At the PBEsol level, SiSn (Fmmm) (-3.6% biaxial strain in the (010) plane) shows a volume per atom of 27.2 A^3/atom.